Task: estimate the r2SCAN meta-GGA result for Na8Sn4O11 [P1].
Answer: theoretical density 4.78 g/cm^3, energy relative to the most stable decomposition products 53 meV per atom and atomisation energy per atom 4.10 eV atom⁻¹

Q: What does r2SCAN+rVV10 give for cadmium hydroxyfluoride (Cd(OH)F) [P63mc]?
A: The theoretical density is 5.37 g/cm^3, the energy relative to the most stable decomposition products is 53 meV per atom and the atomisation energy per atom is 3.52 eV atom⁻¹.

Q: What does r2SCAN meta-GGA give for BeInAlSiN4 [Pc]?
A: The theoretical density is 4.69 g/cm^3, the energy relative to the most stable decomposition products is 55 meV per atom and the atomisation energy per atom is 5.28 eV atom⁻¹.

Q: What does r2SCAN meta-GGA give for LiSr5GdMg5O12 [P-1]?
A: The theoretical density is 4.89 g/cm^3, the energy relative to the most stable decomposition products is 83 meV per atom and the atomisation energy per atom is 5.29 eV atom⁻¹.

Task: estimate the r2SCAN meta-GGA result for TmTe2 [Pnnm].
Answer: theoretical density 6.87 g/cm^3 and energy relative to the most stable decomposition products 51 meV per atom

Task: estimate the r2SCAN meta-GGA result for barium bismuthate (BaBiO3) [P-3].
Answer: theoretical density 6.69 g/cm^3 and atomisation energy per atom 4.40 eV atom⁻¹
When BaBiO3 (orthorhombic) is measured, the density is 7.88 g/cm³.

Q: What does r2SCAN meta-GGA give for Mg4Sn5O14 [P-1]?
A: The theoretical density is 5.74 g/cm^3, the energy relative to the most stable decomposition products is 46 meV per atom and the atomisation energy per atom is 4.95 eV atom⁻¹.

Task: estimate the r2SCAN meta-GGA result for Y23AgAl8O48 [P1].
Answer: theoretical density 4.99 g/cm^3

Task: estimate the r2SCAN meta-GGA result for TaMoN2 [C2/m].
Answer: theoretical density 10.86 g/cm^3, energy relative to the most stable decomposition products 84 meV per atom, atomisation energy per atom 6.66 eV atom⁻¹ and D(EF) 0.30 per eV per atom

Task: estimate the r2SCAN+D4 result for bismuth arsenide (BiAs) [R3].
Answer: theoretical density 7.70 g/cm^3 and D(EF) 0.14 per eV per atom

Q: What does r2SCAN meta-GGA give for Zr3NbP8 [Pm]?
A: The theoretical density is 5.19 g/cm^3, the energy relative to the most stable decomposition products is 51 meV per atom, the atomisation energy per atom is 5.17 eV atom⁻¹ and the D(EF) is 0.26 per eV per atom.

Task: estimate the r2SCAN meta-GGA result for Pm2Ti2O7 [P21].
Answer: theoretical density 6.13 g/cm^3

Task: estimate the r2SCAN meta-GGA result for ZrGa2Ge [Amm2].
Answer: theoretical density 7.10 g/cm^3, energy relative to the most stable decomposition products 28 meV per atom, atomisation energy per atom 4.29 eV atom⁻¹ and D(EF) 0.26 per eV per atom

Task: estimate the r2SCAN meta-GGA result for Mn2SiB2 [Cmmm].
Answer: theoretical density 5.83 g/cm^3, energy relative to the most stable decomposition products 77 meV per atom, atomisation energy per atom 5.00 eV atom⁻¹ and D(EF) 0.17 per eV per atom

Q: What does r2SCAN meta-GGA give for Fe2Al2Ge [C2/m]?
A: The theoretical density is 5.52 g/cm^3, the energy relative to the most stable decomposition products is 119 meV per atom, the atomisation energy per atom is 4.16 eV atom⁻¹ and the D(EF) is 0.50 per eV per atom.

Q: What does r2SCAN meta-GGA give for Ra4TiO6 [C2/m]?
A: The theoretical density is 8.28 g/cm^3, the energy relative to the most stable decomposition products is 45 meV per atom and the atomisation energy per atom is 5.42 eV atom⁻¹.